HSE06 gives Cd2Mg3Te5 (R3m) a calculated band gap of 2.23 eV.
r2SCAN predicts that FeNd3O6 (Cmc21) has a density ρ of 6.49 g/cc and a decomposition energy (negative if stable) of -1 meV atom⁻¹.